## amorphous InZnO_x (In/Zn = 1/2), Zn atom (bonded to 4 O; 3.66 Å from the defect) at an O vacancy with one H 4.2 Å away (charge -1; as H on metal; the missing O was bonded to 2 In and 2 Zn; the metals nearest to the vacant site are In at 1.6 Å, Zn at 2.0 Å, Zn at 2.5 Å, In at 3.1 Å and Zn at 3.3 Å)
LAK on r²SCAN geometries results
remark: such values missed their lab check; a learned potential made the glass; it may ionize in a larger cell; metals trap two of the electrons, and in HSE06 such forms are almost never as stable as charge +1; the sign means little, as η is near 1
C_Q(⁶⁷Zn): 22.2 MHz